DFT results

Mo2TaNbAs6 in No. 8 / HSE06 / theoretical bandgap energy: 0.0 eV
ScSb3Se4Te2 in No. 8, -3% uniaxial strain along [010], other dimensions held / HSE06+D3 / theoretical bandgap energy: 0.9 eV